1. polar Pca2₁ phase of HfO2 with 6.25 cat.% Al and compensating vacancies on 1.56% of O sites, the Al filling adjacent cation planes perpendicular to b in turn, mechanically free Hf30Al2O63 cell, single-domain switching by way of Pbcm, oxygen traversing the cation layers: LDA (remark: not checked against measurements) ferroelectric switching energy barrier 170.6 meV per formula unit, relative energy of the reversed state (initial state = 0, dopants not redistributed) 0.0 meV per formula unit, ½ΔP on switching, c-axis component 73.0 μC/cm²
2. Cl solute atom at the [1-10]-axis Σ11 symmetric tilt CSL boundary on the (113) plane of fcc Ir, one solute per 0.86 nm² of GB, occupying the Ir site that is most compressed: r²SCAN (remark: this method missed its lab check) E_seg relative to a substitutional site in bulk Ir (negative if bound) -0.08 eV